DFT results

a collision-limit estimate on r2SCAN-D4//PBE0-D3(BJ) run on the gas-phase reaction Te(SiH3)Cl → TeCl + SiH3 (remark: not checked against measurements; spin-orbit coupling is treated only roughly) finished: log10 of an upper bound on the high-pressure rate constant in s⁻¹ at 200 °C = -8.5, log10 of an upper bound on the high-pressure rate constant in s⁻¹ at 300 °C = -4.0, log10 of an upper bound on the high-pressure rate constant in s⁻¹ at 400 °C = -0.9
a collision-limit estimate on CCSD(T)//PBE0-D3(BJ) run on gas-phase reaction GaMe3(NH2Me) → GaMe3 + MeNH2 (remark: not checked against measurements) finished: log10 of an upper bound on the high-pressure rate constant in s⁻¹ at 200 °C = 9.1, log10 of an upper bound on the high-pressure rate constant in s⁻¹ at 300 °C = 10.6, log10 of an upper bound on the high-pressure rate constant in s⁻¹ at 400 °C = 11.6
a collision-limit estimate on r2SCAN-D4//PBE0-D3(BJ) run on gas-phase reaction NbF4(NHMe) → NbF4 + NHMe (remark: not checked against measurements) finished: log10 of an upper bound on the high-pressure rate constant in s⁻¹ at 200 °C = -16.3, log10 of an upper bound on the high-pressure rate constant in s⁻¹ at 300 °C = -10.1, log10 of an upper bound on the high-pressure rate constant in s⁻¹ at 400 °C = -5.8
a collision-limit estimate on PBE0-D3(BJ) run on gas-phase reaction BiH2(NEtMe) → BiH2 + NEtMe (remark: not checked against measurements) finished: log10 of an upper bound on the high-pressure rate constant in s⁻¹ at 200 °C = 1.8, log10 of an upper bound on the high-pressure rate constant in s⁻¹ at 300 °C = 4.7, log10 of an upper bound on the high-pressure rate constant in s⁻¹ at 400 °C = 6.7
a collision-limit estimate on PBE0-D3(BJ) run on gas-phase reaction CuCp → Cu + Cp (remark: not checked against measurements) finished: log10 of an upper bound on the high-pressure rate constant in s⁻¹ at 200 °C = -5.8, log10 of an upper bound on the high-pressure rate constant in s⁻¹ at 300 °C = -1.8, log10 of an upper bound on the high-pressure rate constant in s⁻¹ at 400 °C = 1.0
a collision-limit estimate on PBE0-D3(BJ) run on gas-phase reaction SbF → Sb + F (remark: not checked against measurements) finished: log10 of an upper bound on the high-pressure rate constant in s⁻¹ at 200 °C = -28.7, log10 of an upper bound on the high-pressure rate constant in s⁻¹ at 300 °C = -21.1, log10 of an upper bound on the high-pressure rate constant in s⁻¹ at 400 °C = -15.7
a collision-limit estimate on CCSD(T)//PBE0-D3(BJ) run on gas-phase reaction VCl3(OH) → VCl3 + OH (remark: not checked against measurements; the program warned about an electronic state) finished: log10 of an upper bound on the high-pressure rate constant in s⁻¹ at 200 °C = -23.5, log10 of an upper bound on the high-pressure rate constant in s⁻¹ at 300 °C = -16.4, log10 of an upper bound on the high-pressure rate constant in s⁻¹ at 400 °C = -11.4
a collision-limit estimate on CCSD(T)//PBE0-D3(BJ) run on the gas-phase reaction ScCl3(CO) → ScCl3 + CO (remark: not checked against measurements) finished: log10 of an upper bound on the high-pressure rate constant in s⁻¹ at 200 °C = 9.3, log10 of an upper bound on the high-pressure rate constant in s⁻¹ at 300 °C = 10.6, log10 of an upper bound on the high-pressure rate constant in s⁻¹ at 400 °C = 11.5
a collision-limit estimate on r2SCAN-D4//PBE0-D3(BJ) run on gas-phase reaction Hf(NH2)2(NMe2)2 → Hf(NH2)2(NMe2) + NMe2 (remark: not checked against measurements) finished: log10 of an upper bound on the high-pressure rate constant in s⁻¹ at 200 °C = -20.2, log10 of an upper bound on the high-pressure rate constant in s⁻¹ at 300 °C = -13.3, log10 of an upper bound on the high-pressure rate constant in s⁻¹ at 400 °C = -8.5
a collision-limit estimate on PBE0-D3(BJ) run on gas-phase reaction YCl2Br → YCl2 + Br (remark: not checked against measurements) finished: log10 of an upper bound on the high-pressure rate constant in s⁻¹ at 200 °C = -32.7, log10 of an upper bound on the high-pressure rate constant in s⁻¹ at 300 °C = -24.1, log10 of an upper bound on the high-pressure rate constant in s⁻¹ at 400 °C = -18.1
a collision-limit estimate on ωB97M-V//PBE0-D3(BJ) run on gas-phase reaction [ZnHCl]2 → 2 ZnHCl (remark: not checked against measurements) finished: log10 of an upper bound on the high-pressure rate constant in s⁻¹ at 200 °C = 8.2, log10 of an upper bound on the high-pressure rate constant in s⁻¹ at 300 °C = 9.6, log10 of an upper bound on the high-pressure rate constant in s⁻¹ at 400 °C = 10.6
a collision-limit estimate on ωB97M-V//PBE0-D3(BJ) run on gas-phase reaction [PbBr2]2 → 2 PbBr2 (remark: not checked against measurements) finished: log10 of an upper bound on the high-pressure rate constant in s⁻¹ at 200 °C = 5.4, log10 of an upper bound on the high-pressure rate constant in s⁻¹ at 300 °C = 7.8, log10 of an upper bound on the high-pressure rate constant in s⁻¹ at 400 °C = 9.5
a collision-limit estimate on CCSD(T)//PBE0-D3(BJ) run on gas-phase reaction [GaCl2(NH2)]2 → 2 GaCl2(NH2) (remark: not checked against measurements) finished: log10 of an upper bound on the high-pressure rate constant in s⁻¹ at 200 °C = -4.8, log10 of an upper bound on the high-pressure rate constant in s⁻¹ at 300 °C = -0.2, log10 of an upper bound on the high-pressure rate constant in s⁻¹ at 400 °C = 3.0
a collision-limit estimate on CCSD(T)//PBE0-D3(BJ) run on gas-phase reaction SnH(NMe2)3 → SnH(NMe2)2 + NMe2 (remark: not checked against measurements) finished: log10 of an upper bound on the high-pressure rate constant in s⁻¹ at 200 °C = -7.7, log10 of an upper bound on the high-pressure rate constant in s⁻¹ at 300 °C = -2.8, log10 of an upper bound on the high-pressure rate constant in s⁻¹ at 400 °C = 0.7
a collision-limit estimate on ωB97M(2)//PBE0-D3(BJ) run on gas-phase reaction SeH(NiPr2) → SeH + NiPr2 (remark: not checked against measurements) finished: log10 of an upper bound on the high-pressure rate constant in s⁻¹ at 200 °C = -3.5, log10 of an upper bound on the high-pressure rate constant in s⁻¹ at 300 °C = 0.3, log10 of an upper bound on the high-pressure rate constant in s⁻¹ at 400 °C = 2.9
a collision-limit estimate on PBE0-D3(BJ) run on gas-phase reaction [Mg(nPr)2]2 → 2 Mg(nPr)2 (remark: not checked against measurements) finished: log10 of an upper bound on the high-pressure rate constant in s⁻¹ at 200 °C = 6.4, log10 of an upper bound on the high-pressure rate constant in s⁻¹ at 300 °C = 8.8, log10 of an upper bound on the high-pressure rate constant in s⁻¹ at 400 °C = 10.5
a collision-limit estimate on PBE0-D3(BJ) run on the gas-phase reaction Fe(C6H6)(dmbd) → Fe(C6H6) + dmbd, dmbd: 2,3-dimethylbutadiene (remark: not checked against measurements; the functionals disagree widely) finished: log10 of an upper bound on the high-pressure rate constant in s⁻¹ at 200 °C = -3.5, log10 of an upper bound on the high-pressure rate constant in s⁻¹ at 300 °C = 0.5, log10 of an upper bound on the high-pressure rate constant in s⁻¹ at 400 °C = 3.4
a collision-limit estimate on ωB97M(2)//PBE0-D3(BJ) run on gas-phase reaction Hf(CH2Ph)Cl3 → HfCl3 + CH2Ph (remark: not checked against measurements) finished: log10 of an upper bound on the high-pressure rate constant in s⁻¹ at 200 °C = -13.3, log10 of an upper bound on the high-pressure rate constant in s⁻¹ at 300 °C = -7.6, log10 of an upper bound on the high-pressure rate constant in s⁻¹ at 400 °C = -3.6
a collision-limit estimate on r2SCAN-D4//PBE0-D3(BJ) run on gas-phase reaction GaCl2 → GaCl + Cl (remark: not checked against measurements) finished: log10 of an upper bound on the high-pressure rate constant in s⁻¹ at 200 °C = -8.8, log10 of an upper bound on the high-pressure rate constant in s⁻¹ at 300 °C = -4.6, log10 of an upper bound on the high-pressure rate constant in s⁻¹ at 400 °C = -1.6
a collision-limit estimate on ωB97M-V//PBE0-D3(BJ) run on gas-phase reaction WHCl5 → WCl5 + H (remark: not checked against measurements; spin-orbit coupling is treated only roughly) finished: log10 of an upper bound on the high-pressure rate constant in s⁻¹ at 200 °C = 1.8, log10 of an upper bound on the high-pressure rate constant in s⁻¹ at 300 °C = 4.3, log10 of an upper bound on the high-pressure rate constant in s⁻¹ at 400 °C = 6.0
a collision-limit estimate on ωB97M-V//PBE0-D3(BJ) run on gas-phase reaction [GaMe2(SMe)]2 → 2 GaMe2(SMe) (remark: not checked against measurements) finished: log10 of an upper bound on the high-pressure rate constant in s⁻¹ at 200 °C = 5.0, log10 of an upper bound on the high-pressure rate constant in s⁻¹ at 300 °C = 7.5, log10 of an upper bound on the high-pressure rate constant in s⁻¹ at 400 °C = 9.3
a collision-limit estimate on PBE0-D3(BJ) run on gas-phase reaction SEt2 → SEt + Et (remark: not checked against measurements) finished: log10 of an upper bound on the high-pressure rate constant in s⁻¹ at 200 °C = -12.1, log10 of an upper bound on the high-pressure rate constant in s⁻¹ at 300 °C = -6.5, log10 of an upper bound on the high-pressure rate constant in s⁻¹ at 400 °C = -2.5
a collision-limit estimate on PBE0-D3(BJ) run on gas-phase reaction Nb(OtBu)5 → Nb(OtBu)4 + OtBu (remark: not checked against measurements) finished: log10 of an upper bound on the high-pressure rate constant in s⁻¹ at 200 °C = -17.0, log10 of an upper bound on the high-pressure rate constant in s⁻¹ at 300 °C = -10.4, log10 of an upper bound on the high-pressure rate constant in s⁻¹ at 400 °C = -5.9
a collision-limit estimate on CCSD(T)//PBE0-D3(BJ) run on gas-phase reaction ReCp(CO)2(py) → ReCp(CO)2 + pyridine, py: pyridine (remark: not checked against measurements) finished: log10 of an upper bound on the high-pressure rate constant in s⁻¹ at 200 °C = -2.4, log10 of an upper bound on the high-pressure rate constant in s⁻¹ at 300 °C = 1.3, log10 of an upper bound on the high-pressure rate constant in s⁻¹ at 400 °C = 3.9
a collision-limit estimate on ωB97M-V//PBE0-D3(BJ) run on the gas-phase reaction Ru(CO)4(SMe2) → Ru(CO)4 + Me2S (remark: not checked against measurements) finished: log10 of an upper bound on the high-pressure rate constant in s⁻¹ at 200 °C = 7.2, log10 of an upper bound on the high-pressure rate constant in s⁻¹ at 300 °C = 9.2, log10 of an upper bound on the high-pressure rate constant in s⁻¹ at 400 °C = 10.7
a collision-limit estimate on ωB97M(2)//PBE0-D3(BJ) run on gas-phase reaction Te(OiPr)2 → Te(OiPr) + OiPr (remark: not checked against measurements) finished: log10 of an upper bound on the high-pressure rate constant in s⁻¹ at 200 °C = -7.5, log10 of an upper bound on the high-pressure rate constant in s⁻¹ at 300 °C = -2.6, log10 of an upper bound on the high-pressure rate constant in s⁻¹ at 400 °C = 0.8
a collision-limit estimate on ωB97M-V//PBE0-D3(BJ) run on gas-phase reaction Ti(MeCp)(OMe)3 → Ti(MeCp)(OMe)2 + OMe (remark: not checked against measurements; unsure, as CCSD(T) disagrees) finished: log10 of an upper bound on the high-pressure rate constant in s⁻¹ at 200 °C = -17.3, log10 of an upper bound on the high-pressure rate constant in s⁻¹ at 300 °C = -10.8, log10 of an upper bound on the high-pressure rate constant in s⁻¹ at 400 °C = -6.3
a collision-limit estimate on PBE0-D3(BJ) run on the gas-phase reaction Mo(NMe2)6 → Mo(NMe2)5 + NMe2 (remark: not checked against measurements) finished: log10 of an upper bound on the high-pressure rate constant in s⁻¹ at 200 °C = 5.0, log10 of an upper bound on the high-pressure rate constant in s⁻¹ at 300 °C = 8.0, log10 of an upper bound on the high-pressure rate constant in s⁻¹ at 400 °C = 10.0
a collision-limit estimate on PBE0-D3(BJ) run on gas-phase reaction ReCp(CO)2(SMe2) → ReCp(CO)(SMe2) + CO (remark: not checked against measurements) finished: log10 of an upper bound on the high-pressure rate constant in s⁻¹ at 200 °C = -14.0, log10 of an upper bound on the high-pressure rate constant in s⁻¹ at 300 °C = -8.3, log10 of an upper bound on the high-pressure rate constant in s⁻¹ at 400 °C = -4.3
a collision-limit estimate on ωB97M(2)//PBE0-D3(BJ) run on gas-phase reaction ScCl3(AsH3) → ScCl3 + AsH3 (remark: not checked against measurements) finished: log10 of an upper bound on the high-pressure rate constant in s⁻¹ at 200 °C = 8.1, log10 of an upper bound on the high-pressure rate constant in s⁻¹ at 300 °C = 9.6, log10 of an upper bound on the high-pressure rate constant in s⁻¹ at 400 °C = 10.7
a collision-limit estimate on PBE0-D3(BJ) run on gas-phase reaction [Ti(OH)4]2 → 2 Ti(OH)4 (remark: not checked against measurements; at the collision or kT/h limit) finished: log10 of an upper bound on the high-pressure rate constant in s⁻¹ at 400 °C = 13.1
a collision-limit estimate on ωB97M(2)//PBE0-D3(BJ) run on gas-phase reaction Si(nPr)Cl3 → Si(nPr)Cl2 + Cl (remark: not checked against measurements) finished: log10 of an upper bound on the high-pressure rate constant in s⁻¹ at 200 °C = -34.6, log10 of an upper bound on the high-pressure rate constant in s⁻¹ at 300 °C = -25.6, log10 of an upper bound on the high-pressure rate constant in s⁻¹ at 400 °C = -19.2